{"formula": "Sc2ZnSnO6", "sg": "R3", "xc": "HLE16", "calculated Eg [eV]": 4.13}